{"formula": "Al(CH3)3 on Al/Ni-terminated NiAl(110) in the presence of preadsorbed CH2CHCH2 (3.2 × 10¹⁴ cm⁻²)", "case": "0.94 nm² cell", "xc": "optB88-vdW//rev-vdW-DF2", "remark": "the same calculation in rev-vdW-DF2 missed its lab check on clean surfaces; it binds differently on the clean surface", "change in E_ads with respect to the pristine surface (positive = less strongly bound) [eV]": 0.25}
{"formula": "single H atom adsorbed on Si-terminated C54 TiSi2(111) at a precoverage of 15.4 Si nm⁻²", "case": "1.82 nm² cell", "xc": "RPBE//rev-vdW-DF2", "remark": "the same calculation in rev-vdW-DF2 missed its lab check on clean surfaces; the surface itself rearranges; the layer rearranges into a lower form than its reference; the layer is metastable; the clean surface's cell may differ in width", "change in E_ads with respect to the pristine surface (positive = less strongly bound) [eV]": -0.17}
{"formula": "hydrogen adatom on the (111) face of rhodium with a pre-existing adlayer of 1.9 2,4-pentanedionate ligands per nm²", "case": "1.57 nm² cell, acac: acetylacetonate", "xc": "RPBE//rev-vdW-DF2", "remark": "the same calculation in rev-vdW-DF2 missed its lab check on clean surfaces; the clean surface's cell may differ in width", "change in E_ads with respect to the pristine surface (positive = less strongly bound) [eV]": 0.08}
{"formula": "atomic Cl adsorbed on Si-terminated NiSi2(111) precovered with 3.3 (EtCp) per nm²", "case": "1.54 nm² cell", "xc": "r2SCAN+rVV10//rev-vdW-DF2", "remark": "the same calculation in rev-vdW-DF2 missed its lab check on clean surfaces; the layer rearranges into a lower form than its reference; the search may have missed a lower arrangement of the layer; the clean surface's cell may differ in width", "change in E_ads with respect to the pristine surface (positive = less strongly bound) [eV]": 0.34}
{"formula": "SiH3SiH2SiH2 adsorbed on the CH2CHCH2-precovered Si-terminated CoSi2(111) surface (6.3 CH2CHCH2/nm²)", "case": "1.12 nm² cell", "xc": "r2SCAN+rVV10//rev-vdW-DF2", "remark": "the same calculation in rev-vdW-DF2 missed its lab check on clean surfaces; the surface itself rearranges; the layer rearranges into a higher form than its reference, and a lower one may exist; an adsorbed state may be short-lived; a pose with a barely broken bond is lower; the search may have missed a lower arrangement of the layer", "change in E_ads with respect to the pristine surface (positive = less strongly bound) [eV]": 2.05}
{"formula": "SiH4 adsorbed on Ni-terminated δ-Ni2Si(100) (axes b < a < c) precovered with 1.9 (EtCp) per nm²", "case": "1.57 nm² cell", "xc": "optB88-vdW//rev-vdW-DF2", "remark": "the same calculation in rev-vdW-DF2 missed its lab check on clean surfaces; it may split as it lands; the clean surface's cell may differ in width", "change in E_ads with respect to the pristine surface (positive = less strongly bound) [eV]": 0.24}
{"formula": "atomic H adsorbed on Ru(0001) precovered with 2.5 chd per nm²", "case": "1.59 nm² cell, chd: 1,3-cyclohexadiene", "xc": "rev-vdW-DF2", "remark": "this method missed its lab check on clean surfaces; the clean surface's cell may differ in width", "change in E_ads with respect to the pristine surface (positive = less strongly bound) [eV]": 0.12}
{"formula": "MoCp(CO)2(NO) adsorbed on Mo(110) precovered with 4.6 H per nm²", "case": "1.75 nm² cell", "xc": "optB88-vdW//rev-vdW-DF2", "remark": "the same calculation in rev-vdW-DF2 missed its lab check on clean surfaces; an adsorbed state may be short-lived; it may split as it lands", "change in E_ads with respect to the pristine surface (positive = less strongly bound) [eV]": 0.07}
{"formula": "Co(CH2CHCH2)(CO)3 on Al/Co-terminated CoAl(110) in the presence of preadsorbed CH3 (6.3 × 10¹⁴ cm⁻²)", "case": "1.6 nm² cell", "xc": "rev-vdW-DF2", "remark": "this method missed its lab check on clean surfaces; the program warned about an electronic state; it binds differently on the clean surface", "change in E_ads with respect to the pristine surface (positive = less strongly bound) [eV]": 0.18}
{"formula": "MoF6 adsorbed on the Si-terminated (112) surface of tetragonal MoSi2 precovered with Si at 16.9 nm⁻²", "case": "1.24 nm² cell", "xc": "optB88-vdW//rev-vdW-DF2", "remark": "the same calculation in rev-vdW-DF2 missed its lab check on clean surfaces; the layer rearranges into a lower form than its reference; a ligand has nearly left the adsorbed molecule; the layer has a lower arrangement that the search missed", "change in E_ads with respect to the pristine surface (positive = less strongly bound) [eV]": 0.18}
{"formula": "Cu(acac)2 adsorbed on Al-terminated θ-CuAl2(001) precovered with 21.9 Cu per nm²", "case": "1.83 nm² cell, acac: acetylacetonate", "xc": "RPBE//rev-vdW-DF2", "remark": "the same calculation in rev-vdW-DF2 missed its lab check on clean surfaces; the surface itself rearranges; the layer rearranges into a lower form than its reference; an adsorbed state may be short-lived; it may split as it lands; a bond is so stretched that an adsorbate may be little more than its pieces; the layer is metastable", "change in E_ads with respect to the pristine surface (positive = less strongly bound) [eV]": 1.22}
{"formula": "atomic chlorine on the cobalt/silicon-terminated (100) face of CoSi precovered with silicon at 16.6 atoms/nm²", "case": "1.56 nm² cell", "xc": "RPBE//rev-vdW-DF2", "remark": "the same calculation in rev-vdW-DF2 missed its lab check on clean surfaces; the surface itself rearranges; the layer rearranges into a lower form than its reference; the clean surface's cell may differ in width", "change in E_ads with respect to the pristine surface (positive = less strongly bound) [eV]": -0.93}
{"formula": "O2 adsorbed on the (111) face of iridium with an existing adlayer of 3.1 acac/nm²", "case": "1.61 nm² cell, acac: acetylacetonate", "xc": "r2SCAN+rVV10//rev-vdW-DF2", "remark": "the same calculation in rev-vdW-DF2 missed its lab check on clean surfaces; the layer rearranges into a lower form than its reference; an adsorbed state may be short-lived; the layer has a lower arrangement that the search missed; the search may have missed a lower arrangement of the layer; the clean surface's cell may differ in width", "change in E_ads with respect to the pristine surface (positive = less strongly bound) [eV]": 0.08}
{"formula": "Ni(acac)2 adsorbed on Ni/Si-terminated NiSi(111) precovered with 2.6 H per nm²", "case": "1.54 nm² cell, acac: acetylacetonate", "xc": "RPBE//rev-vdW-DF2", "remark": "the same calculation in rev-vdW-DF2 missed its lab check on clean surfaces; it binds differently on the clean surface", "change in E_ads with respect to the pristine surface (positive = less strongly bound) [eV]": 0.44}